First-principles data

Calculations on the (100) GdCu2Ge2 surface in I4/mmm, tetragonal (6.0 Å film) with r2SCAN+SOC yield a net spin moment of 1.51 Bohr magnetons per atom.